Computed values

Task: estimate the DFT (r2SCAN) result for Al3AgY in I-4m2.
Answer: electrical resistivity at 300 K 13.7 μΩ-cm

Task: estimate the DD-r²SCANH result for beta-AlNaO2.
Answer: theoretical energy band gap 8.12 eV